Simulation summary

When outward diffusion of F at the Co/Si-terminated CoSi(100) surface (1.3 F atoms/nm², from its most stable site 2.15 to 4.3 Å deep to that up to 2.15 Å deep) is calculated with RPBE on rescaled rev-vdW-DF2 geometries (remark: not checked against measurements; the saddle leads to a state with a displaced host atom; not the effective barrier, as the route passes a lower minimum that would trap the atom), the energy of the saddle point relative to the starting site, without zero-point energy is 0.02 eV.

We ran RPBE on rescaled rev-vdW-DF2 geometries on outward H diffusion at CoSi$_2$(110) (Co/Si termination) (1.2 H atoms/nm², from the lowest-energy site at a depth of 2.15–4.3 Å to the lowest-energy site within 2.15 Å below the surface) (remark: not checked against measurements; not the effective barrier, as the route passes a lower minimum that would trap the atom) and found that its energy of the saddle point relative to the starting site, without zero-point energy is 0.21 eV.